DFT results

At the r2SCAN meta-GGA level, KPdP (P4/mmm) shows a volume of 32.7 Å³/atom.

According to r2SCAN meta-GGA, La2O2Se (P-3m1) (temperature: 300) has a share of the lattice thermal conductivity that is tunnelling between modes at 300 K by the Boltzmann equation in r2SCAN of 1 % and a share of the heat-carrying phonons' scattering that is by four-phonon collisions at 300 K by the Boltzmann equation in r2SCAN of 5 %.

According to r²SCAN+rVV10, BaNb2Te4 (Pmm2) has a calculated Kane energy of the transition across the least direct gap of 0.17 eV.

At the r2SCAN meta-GGA level, Re4Tc (R-3m) shows a volume of 14.6 Å³/atom.

At the r²SCAN, from the optical spectrum level, tetragonal HgLi$_{2}$Na$_{6}$ (P4mm, No. 99) shows a plasma energy of the free electrons of 5.35 eV.

At the a learned potential, at 300 K with vibrations, on a structure that the potential relaxed and DFT didn't level, tetragonal Ga$_{5}$Ni (I4/mcm, No. 140) shows a volume at 300 K with vibrations by a learned potential of 16.15 Å³ per atom.

In experiments on AlTlF4 (P4/mmm), the density is 6.09 g/cm³ (tetragonal). According to r²SCAN+rVV10, tetragonal AlTlF$_{4}$ (P4/mmm, No. 123) has a density of 6.19 g/cm³, an energy above competing phases of 10 meV/atom and a cohesive energy of 4.89 eV/atom.

At the r²SCAN+rVV10 level, tetragonal AuNa$_{2}$SbTe$_{4}$ (I-42m, No. 121) shows a net magnetic moment of 0.00 μB/atom.

At the r2SCAN meta-GGA level, Ba3Zr2S7 (I4/mmm) shows an electronic permittivity by r2SCAN of 7.08.

According to r²SCAN+D4, orthorhombic Li$_{3}$O$_{2}$H$_{2}$I (Pmmn, No. 59) has a formation energy of -1.59 eV/atom.

According to r2SCAN meta-GGA, Na2MgSnS4 (I-42m) has a formation energy of -1.13 eV/atom.

According to HSE06 hybrid DFT, rhombohedral Au$_{3}$AgRbCs$_{3}$ (R-3m, No. 166) has a calculated band gap of 0.00 eV.

According to r²SCAN+rVV10, La3TaBi2Sb3 (P63/mcm) has a formation energy of -0.97 eV/atom.

According to HSE06 hybrid DFT, ZnSO4 (Cmcm) has a calculated band gap of 5.96 eV.

At the r2SCAN meta-GGA level, Cu3Au-type Pt$_{3}$Mg shows a net magnetic moment of 0.00 μB/atom.

As measured, CdSiP2 (chalcopyrite, I-42d) has a density of 4 g/cm³. At the r²SCAN+rVV10 level, orthorhombic CdSiP$_{2}$ (Pca2$_{1}$, No. 29) shows a density of 3.99 g/cm³, an energy above competing phases of -81 meV/atom and a cohesive energy of 3.59 eV/atom.